| compound | space group | theory | result |
|---|---|---|---|
| Cu3GaPd4 | No. 139 | r²SCAN | Pd 4d orbital occupancy per atom 9.4; palladium 4d band centre (filled states only, Fermi level at zero) -3.23 eV; Cu 3d orbital occupancy per atom 9.8; copper 3d band centre (filled states only, Fermi level at zero) -2.35 eV; Ga 4s orbital occupancy per atom 1.2; gallium 4s band centre (filled states only, Fermi level at zero) -7.30 eV |
| Ir3Mn | No. 25 | r²SCAN | Mn 3d orbital occupancy per atom 5.6; manganese 3d band centre (filled states only, Fermi level at zero) -2.94 eV; Ir 5d orbital occupancy per atom 7.9; iridium 5d band centre (filled states only, Fermi level at zero) -3.79 eV |